Computed values

Calculations on the (La_Hf–F_O) defect complex in HfO2 (Pca2_1) (charge +1, spin 1/2, on the O site with 3 Hf at a mean 2.10 Å, about C1 symmetry, nucleus: F with 2 Hf at 2.11 to 2.18 Å and 1 La at 2.46 Å, part of the defect, 3.41 Å from the atom with the most spin) with DFT-HSE06 (remark: a lower, rearranged state exists; the electron may be partly the host's own; in a test radical the isotropic part was over 25% off the all-electron value) yield a smallest-magnitude ¹⁹F HFC tensor principal component of -0.55 MHz, a ¹⁹F principal hyperfine coupling constant (intermediate in magnitude) of -1.38 MHz, a ¹⁹F hyperfine A-tensor eigenvalue with the largest absolute value of 3.03 MHz and a core-polarisation correction to a_iso(¹⁹F) of -0.12 MHz.